DFT results

V_As[0] in tetragonal AlAs (I-4m2, #119) (in-plane strain: -1% biaxial, plane: (001), cell size: 32 atoms, μ_Al at the Al-rich limit) was studied in PBE+D4 (remark: doubtful: it includes the strain energy of another functional's geometry), where its formation enthalpy equals 3.06 eV.
V_Ge[0] in tetragonal Si4C3Ge (P-4m2, #115) (vs. pure elements, 32 atoms/cell) was studied in PW91 (remark: doubtful: it includes the strain energy of another functional's geometry), where its formation enthalpy equals -2.55 eV.
Within TPSS, a neutral Al-on-Ru antisite in B2 RuAl (Pm-3m) (32-atom cell, Al-rich) (remark: doubtful: it includes the strain energy of another functional's geometry) is found to have a formation enthalpy of -1.11 eV.
Mg_Zn[0] (site 1 of 3) in trigonal MgZnO2 (P3m1, #156) (vs. pure elements, 36 atoms/cell) was studied in PBE, where its formation enthalpy equals -2.47 eV.
Within LDA, a neutral Li interstitial in ferroelectric LiNbO3 (R3c) (40-atom cell, from the pure elements) (remark: doubtful: it includes the strain energy of another functional's geometry) is found to have a formation enthalpy of -1.08 eV.
Within PBE, a neutral P-on-N antisite in Mg3NP (Pnma) (40-atom cell, from the pure elements) is found to have a formation enthalpy of 2.60 eV.
Ta_Nb[0] in trigonal TaNbC2 (P3m1, #156) (vs. pure elements, 36 atoms/cell) was studied in PBEsol, where its formation enthalpy equals -0.07 eV.
Ga_As[0] (next to 2 Ga and 2 In) in monoclinic In2GaAs3 (Cm, #8) (-1% biaxial (001) strain, 30-atom supercell, elemental reference states) was studied in PBEsol+D3 (remark: doubtful: it includes the strain energy of another functional's geometry), where its formation enthalpy equals 1.66 eV.
Cu_Al[0] (next to 6 Al, 3 Cu and 2 Pt) in trigonal PtCuAl3 (P3m1, #156) (vs. pure elements, 30 atoms/cell) was studied in MACE-MPA-0 (machine-learned potential), where its formation enthalpy equals 0.52 eV.
Within PET-OMat-S+D3(BJ) (machine-learned potential), V_In[0] (next to 1 Ga and 3 S) in trigonal InGaSSe (P3m1, #156) (vs. pure elements, 32 atoms/cell) is found to have a formation enthalpy of 3.17 eV.
Within r²SCAN+rVV10, V_Ba[0] (site 1 of 2) in monoclinic Ba2MnO3 (C2/c, #15) (vs. pure elements, 24 atoms/cell) (remark: not the ground state; doubtful: it includes the strain energy of another functional's geometry) is found to have a formation enthalpy of 3.91 eV.
Cu_Co[0] in hexagonal CoCu (P-6m2, #187) (copper-rich, 36 atoms/cell) was studied in PET-OMat-S (machine-learned potential), where its formation enthalpy equals 0.23 eV.
Within rev-vdW-DF2, a neutral Ag vacancy in AgNO2 (Imm2) (32-atom cell, from the pure elements) is found to have a formation enthalpy of 0.79 eV.
Pt_i[0] in hexagonal Pt2Si3 (P63/mmc, #194) (platinum-rich, 30 atoms/cell) was studied in PBE (remark: doubtful: it includes the strain energy of another functional's geometry), where its formation enthalpy equals 1.47 eV.
A neutral H interstitial in beta′-MoO3 (P21/c) (32-atom cell, Mo-rich) was studied in PET-OMAD-S (machine-learned potential), where its formation enthalpy equals -0.94 eV.
A neutral Al-on-Sc antisite in ScCu2AlO4 (C2/m) (32-atom cell, from the pure elements) was studied in PBEsol, where its formation enthalpy equals 1.14 eV.
Within LDA, a neutral Li-on-Ga antisite in LiMg2Ga (Fm-3m) (32-atom cell, from the pure elements) is found to have a formation enthalpy of 0.56 eV.
A neutral C vacancy (site 1 of 2) in Zr2CN (P-3m1) (36-atom cell, from the pure elements) was studied in PBE, where its formation enthalpy equals 1.33 eV.
Within PET-OMat-S (machine-learned potential), Sn_Se[0] (site 4 of 4) in monoclinic Pb4SnSe4Te (Cm, #8) (vs. pure elements, 30 atoms/cell) is found to have a formation enthalpy of 2.11 eV.
O_i[0] in cubic In3GaP4 (P-43m, #215) (vs. pure elements, 32 atoms/cell) was studied in MACE-MPA-0 (machine-learned potential), where its formation enthalpy equals -1.60 eV.
Within r2SCAN, a neutral Sb vacancy (site 2 of 3) in BiSb3Te6 (Cm) (30-atom cell, from the pure elements) (remark: doubtful: it includes the strain energy of another functional's geometry) is found to have a formation enthalpy of 1.39 eV.
Zr_i[0] in orthorhombic ZrTe5 (Cmcm, #63) (tellurium-rich, 36 atoms/cell) was studied in rev-vdW-DF2, where its formation enthalpy equals 2.82 eV.
Within r2SCAN, a neutral S vacancy (next to 1 Cu and 3 Zr) in LiCuZr4S8 (I-4m2) (28-atom cell, from the pure elements) (remark: doubtful: it includes the strain energy of another functional's geometry) is found to have a formation enthalpy of 4.61 eV.
Within PBE+D3(BJ), V_Pt[0] in 1T-PtSe2 (P-3m1, #164) (platinum-rich, 27 atoms/cell) is found to have a formation enthalpy of 2.21 eV.
V_Sn[0] (next to 1 Ge and 3 Sn) in cubic GeSn7 (P-43m, #215) (tin-rich, 32 atoms/cell) was studied in PET-OMat-S (machine-learned potential), where its formation enthalpy equals 1.50 eV.
Within PBEsol, Vac_Ti[0] in orthorhombic TiVO4 (Cmmm, #65) (vs. pure elements, 24 atoms/cell) is found to have a formation enthalpy of 7.94 eV.
Within r2SCAN, H_i[0] in trigonal ScAl2N3 (P-3m1, #164) (vs. pure elements, 36 atoms/cell) (remark: doubtful: it includes the strain energy of another functional's geometry) is found to have a formation enthalpy of 1.90 eV.
V_Li[0] (6-fold site) in hexagonal Li3As (P6/mmm, #191) (arsenic-rich, 32 atoms/cell) was studied in MACE-MPA-0+D3(BJ) (machine-learned potential), where its formation enthalpy equals 0.95 eV.
Within r2SCAN, Co_Al[0] in cubic Co4Al3Fe (Im-3m, #229) (vs. pure elements, 32 atoms/cell) is found to have a formation enthalpy of 0.92 eV.
Within r2SCAN, a neutral As-on-Ga antisite (site 1 of 4) in InGa2As3 (Pm) (24-atom cell, from the pure elements) is found to have a formation enthalpy of 2.10 eV.
Within MACE-MPA-0 (machine-learned potential), a neutral Nb vacancy in NbMoSe4 (Cm) (36-atom cell, from the pure elements) (remark: doubtful: it includes the strain energy of another functional's geometry) is found to have a formation enthalpy of 3.89 eV.
Within PBE, Sb_As[0] in tetragonal In2SbAs (P-4m2, #115) (vs. pure elements, 32 atoms/cell) is found to have a formation enthalpy of 0.24 eV.